First-principles data

Crystal; Space group; Functional; Calculated band gap [eV]
monoclinic NaAsTe2; No. 9; an optimally tuned hybrid with spin-orbit coupling; 1.24